Simulation summary

Q: What does PBEsol give for La2Pt3IrSn4 in C222?
A: The density of states within about 0.4 eV of the Fermi level is 0.596 states/eV per atom.

Task: estimate the PET-OMAD-S (machine-learned potential) result for P4N6O in #58.
Answer: volume 13 Å³ per atom

Task: estimate the PBEsol result for O-site S (S_{O}) (2-fold site) in K2H6CoP2O8 in #12 (1/16 substitution).
Answer: net spin moment of the cell 6 μB and largest spin moment on one atom 2.578 μB

Task: estimate the PBEsol result for a neutral vacancy on the S sublattice (V_{S}) in SrCaSSe in #160 (28-atom supercell).
Answer: calculated widest gap near the Fermi level 1.729 eV and calculated gap between filled and empty levels 0.000 eV

Q: What does PBEsol give for the (11-20) surface of CoNi4Cu3 in P3m1 (4.9 Å film)?
A: The work function is 4.6 eV.

Task: estimate the HSE06 result for the (100) surface of Sc3Ir2Cu in Cmmm (9.1 Å film) (remark: doubtful: it includes the strain energy of another functional's geometry).
Answer: surface energy 1.6 J/m²

Task: estimate the PBEsol result for Sc5SiSe3S in #8.
Answer: density of states within about 0.4 eV of the Fermi level 0.445 states/eV per atom, shear modulus (Hill average) 53.96 GPa, Young's modulus (Hill average) 135.0 GPa, highest zone-centre vibration of the computed cell 369.2 cm⁻¹, energy of mixing from Sc5SiSe4 and Sc5SiS4 in the I4/m structure 6.142 meV/atom and Poisson's ratio (Hill average) 0.251

Q: What does vdW-DF-C09 give for the TiTa2(110) surface in #139 (13.9 Å slab)?
A: The density of states within about 0.2 eV of the Fermi level is 1.560 states/eV per atom.

Q: What does r²SCAN+D3(BJ)-ATM+SOC give for the (11-20) surface of SrPdP in P-6m2 (10.2 Å film)?
A: The density of states within about 0.2 eV of the Fermi level is 0.556 states/eV per atom.

Q: What does r2SCAN give for a neutral vacancy on the Ni sublattice (V_{Ni}) (site 3 of 3) in PtNi6AgAl8 in #65 (32-atom supercell)?
A: The mean outward shift of the defect site's first shell of neighbours is -0.065 Å and the largest shift of a host atom is 0.272 Å.

Q: What does PBEsol give for Ba2VS4 in P21/m?
A: The net magnetic moment is 0.1 μB per atom.

Task: estimate the r2SCAN result for the Mg2NiO3(11-20) surface in #164 (6.0 Å slab).
Answer: net magnetic moment 0.3 μB per atom

Task: estimate the r2SCAN result for a neutral vacancy on the Rh sublattice (V_{Rh}) (6-fold site) in Rh5GaS8 in #119 (28-atom supercell).
Answer: mean outward shift of the defect site's first shell of neighbours 0.036 Å and largest shift of a host atom 0.201 Å

Task: estimate the HSE06 result for vanadium-site Nb (Nb_{V}) (site 3 of 3) in V3WAl2C2 in #156 (1/12 substitution).
Answer: density of states within about 0.4 eV of the Fermi level 0.422 states/eV per atom

Q: What does LDA give for the CsCl-type ScCo(110) surface (6.5 Å slab) (remark: doubtful: it includes the strain energy of another functional's geometry)?
A: The surface energy is 2.1 J/m².

Task: estimate the PET-MAD-S 1.6 (machine-learned potential) result for Ta4In in #12.
Answer: volume 19 Å³ per atom

Task: estimate the BEEF-vdW result for a (110) film of LaAu2 (about 8 Å thick, with Cu for the outermost Au).
Answer: density of states within about 0.2 eV of the Fermi level 0.837 states/eV per atom

Task: estimate the r2SCAN result for a neutral vacancy on the Si sublattice (V_{Si}) (site 9 of 15) in SnSi15 in #156 (64-atom supercell).
Answer: density of states within about 0.4 eV of the Fermi level 0.088 states/eV per atom

Q: What does BEEF-vdW give for Ge substituting for Ga in Ti10Ga6C in P-31m (1 in 18) (remark: doubtful: it includes the strain energy of another functional's geometry)?
A: The substitution energy is -0.7 eV.

Task: estimate the TM result for the CdZn4Se2Te3(11-20) surface in #160 (8.4 Å slab) (remark: doubtful: it includes the strain energy of another functional's geometry).
Answer: surface energy 0.3 J/m²

Task: estimate the PBEsol result for Al-site Fe (Fe_{Al}) (6-fold site) in sillimanite (Al2SiO5) (1/8 substitution).
Answer: net spin moment of the cell 5 μB and largest spin moment on one atom 3.929 μB

Task: estimate the LDA result for a neutral vacancy on the C sublattice (v_{C}) (next to 2 Hf, 3 Ta and 1 V) in HfTa4VC4 in #10 (30-atom supercell).
Answer: density of states within about 0.4 eV of the Fermi level 0.409 states/eV per atom

Task: estimate the r2SCAN result for a neutral Y-on-Ag antisite in YAg in Pm-3m (32-atom cell, Ag-rich).
Answer: formation energy 2.6 eV

Task: estimate the BEEF-vdW result for a neutral vacancy on the Zn sublattice (V_{Zn}) (13-fold site) in HfPdZn4 in #123 (24-atom supercell, referenced to the pure elements) (remark: doubtful: it includes the strain energy of another functional's geometry).
Answer: formation energy 1.0 eV